DFT results

Compound & Space group & System & Functional & Result \\
\hline
hexagonal MoP & - & under +4.5% shear between [0001] and [11-20] & HSE12s & N(E) within ~0.2 eV of EF 0.290 states/eV per atom; avg. Fermi velocity vF 7.783 10⁵ m/s; strain energy Es 17.45 meV per atom; shear stress σs 8.872 GPa \\
AlSe (aluminum selenide) & Fm-3m, cubic & - & DFT (LDA) & N(E) within ~0.2 eV of EF 0.440 states/eV per atom; avg. Fermi velocity vF 8.849 10⁵ m/s \\